Formula & Symmetry & System & Functional & Calculated bandgap [eV] \\
\hline
Zr$_{2}$HfS$_{5}$Te & P1, triclinic & (001)-plane biaxial strain: +2%, cell clamped out of plane & rev-vdW-DF2 & 0.70 \\
scandium iron carbide ScFeC$_{2}$ & P4/nmm, tetragonal & - & r²SCAN & 0.00 \\